First-principles data

| crystal | theory | remark | result |
|---|---|---|---|
| isolated Ta(ads) on biaxially strained Cu(100) (ε = −3%, compressive) | transition-state theory on PBEsol with r2SCAN+rVV10's prefactor | not checked against measurements; functionals disagree on its spin; the prefactor is assumed, and may be tenfold off | rate per path of the adatom exchange mechanism with a surface-layer atom at 25 °C 12 s⁻¹; rate per path of the adatom exchange mechanism with a surface-layer atom at 100 °C 2300 s⁻¹; rate per path of the adatom exchange mechanism with a surface-layer atom at 250 °C 920000 s⁻¹; rate per path of the adatom exchange mechanism with a surface-layer atom at 400 °C 2.5e+07 s⁻¹ |
| single Co adatom on the Al(111) surface alloy with 25 at.% Ru in the outermost layer | transition-state theory on RPBE | not checked against measurements; the adatom is metastable, as it's lower once it enters or rearranges the surface; functionals disagree on its spin; the added element's arrangement is assumed; the prefactor is assumed, and may be tenfold off; only a scale, as the barrier is under 3 kT | rate per path of the adatom exchange mechanism with a surface-layer atom at 400 °C 1.3e+12 s⁻¹ |
| isolated Zr adatom on Pd(100) | transition-state theory on PBEsol | the same calculation in r2SCAN+rVV10 missed its lab check on barriers; the prefactor is assumed, and may be tenfold off | rate per path of the adatom exchange mechanism with a surface-layer atom at 25 °C 300 s⁻¹; rate per path of the adatom exchange mechanism with a surface-layer atom at 100 °C 31000 s⁻¹; rate per path of the adatom exchange mechanism with a surface-layer atom at 250 °C 6e+06 s⁻¹; rate per path of the adatom exchange mechanism with a surface-layer atom at 400 °C 1.1e+08 s⁻¹ |